Simulation summary

Calculations on the gas-phase oxidative addition TaHCp2 + SiH4 → TaH2(SiH3)Cp2 with ωB97X-D3(BJ) yield a Hirshfeld charge on the Ta in the first reactant of 0.24 e, a Si-H distance (reacting bond in the second reactant) of 1.48 Å, a Si-H Mayer bond order (reacting bond in the second reactant) of 0.96 and a Hirshfeld charge on the Si in the second reactant of 0.29 e.